Calculated properties

Q: What does r2SCAN+rVV10 give for the etch step (*O)SiF3 + CHF3(g) → *OCHF2 + SiF4(g) (CHF3 breaking the last Si-O back bond; once the site has reacted with 2 HF) on amorphous SiO2 slab carrying 4.1 F atoms per nm² of surface (at the Si that starts bonded to F at 1.56, F at 1.57, F at 1.57 and O at 1.60 Å, whose 1.60 Å bond breaks, 1.45 nm² cell) (remark: one patch of a glass that a learned potential made; one site of one small amorphous model; the surface is metastable, as it has a lower form; charges from the smooth valence density)?
A: The Bader charge of the reacting O atom at the transition state is -1.55 e, the Bader charge of the reacting Si atom at the transition state is 3.31 e, the Bader charge of the reacting C atom at the transition state is 1.70 e and the Bader charge of the reacting F atom at the transition state is -0.83 e.

Q: What does r2SCAN+rVV10 give for the reaction O-H* + Ti(NMe2)4 → O-Ti(NMe2)3* + HNMe2 (first ligand exchange) on hydroxylated hexagonal La2O3(0001), with 10.0 OH per nm² (1.20 nm² cell)?
A: The Bader charge of the reacting O atom at the transition state is -1.34 e, the Bader charge of the reacting H atom at the transition state is 0.56 e, the Bader charge of the reacting Ti atom at the transition state is 2.11 e and the Bader charge of the reacting N atom at the transition state is -1.20 e.